Within HSE06 on r2SCAN geometries, an O atom (neighbours Zn at 1.95 Å (which has 4 O), In at 2.17 Å (3 O), In at 2.19 Å (5 O), In at 2.25 Å (5 O); 2.82 Å from the defect) at an O vacancy holding one H (charge 0; as H on metal; the missing O was bonded to 4 In; nearest metals In at 2.2 Å, In at 2.3 Å, In at 2.6 Å, In at 2.7 Å and Ga at 3.6 Å) in InGaZnO4 (amorphous, low density, 5.53 g/cm³) (remark: not checked against measurements; a learned potential made the glass; this form is never the stable one in HSE06) is found to have a ¹⁷O isotropic hfcc of -96.0 MHz, a ¹⁷O hyperfine tensor eigenvalue closest to zero of -77.0 MHz, a ¹⁷O hyperfine principal value (intermediate in magnitude) of -77.0 MHz and a principal ¹⁷O hyperfine coupling constant of largest magnitude of -133 MHz.
Within r2SCAN, an O atom (neighbours Ga at 1.79 Å (which has 3 O), Ga at 2.02 Å (5 O), Ga at 2.16 Å (5 O); 3.0 Å from the defect) at an O vacancy (charge +1; the missing O was bonded to 3 Ga; nearest metals Ga at 1.5 Å, Ga at 1.7 Å, Ga at 3.0 Å, Ga at 3.2 Å and Ga at 3.6 Å) in amorphous Ga-Zn oxide (Ga:Zn = 5:1) (remark: not checked against measurements; a learned potential made the glass; this form is never the stable one in HSE06) is found to have a ¹⁷O isotropic hfcc of -27.5 MHz, a ¹⁷O hyperfine tensor eigenvalue closest to zero of -11.8 MHz, a ¹⁷O hyperfine principal value (intermediate in magnitude) of -13.1 MHz and a principal ¹⁷O hyperfine coupling constant of largest magnitude of -57.6 MHz.
An O atom (neighbours Ga at 1.91 Å (which has 3 O), Zn at 1.95 Å (4 O), In at 2.16 Å (6 O); 2.86 Å from the defect) at an O vacancy with one H 2.2 Å away (charge 0; as H on metal; the missing O was bonded to 2 In and 1 Ga; the metals nearest to the vacant site are In at 1.7 Å, Ga at 1.9 Å, In at 2.9 Å, Zn at 3.2 Å and In at 3.4 Å) in amorphous In-Ga-Zn oxide (In:Ga:Zn = 3:1:1) was studied in LAK on r2SCAN geometries (remark: not checked against measurements; a learned potential made the glass; it may ionize in a larger cell; this form is never the stable one in HSE06), where its ¹⁷O isotropic hfcc equals -102 MHz, its ¹⁷O hyperfine tensor eigenvalue closest to zero equals -87.0 MHz, its ¹⁷O hyperfine principal value (intermediate in magnitude) equals -87.0 MHz and its principal ¹⁷O hyperfine coupling constant of largest magnitude equals -131 MHz.
An O atom (neighbours Ga at 1.81 Å (which has 3 O), In at 2.12 Å (6 O), In at 2.25 Å (5 O); 3.59 Å from the defect) at an O vacancy (charge +1; the missing O was bonded to 2 In, 1 Ga and 1 Zn; nearest metals Zn at 1.9 Å, Ga at 2.0 Å, In at 2.5 Å, In at 2.7 Å and Ga at 3.2 Å) in amorphous oxide with a metal composition of In:Ga:Zn = 4:1:1 was studied in LAK on r2SCAN geometries (remark: not checked against measurements; a learned potential made the glass; the structure isn't a minimum in HSE06; this form is never the stable one in HSE06), where its ¹⁷O isotropic hfcc equals -33.2 MHz, its ¹⁷O hyperfine tensor eigenvalue closest to zero equals -18.0 MHz, its ¹⁷O hyperfine principal value (intermediate in magnitude) equals -18.8 MHz and its principal ¹⁷O hyperfine coupling constant of largest magnitude equals -62.8 MHz.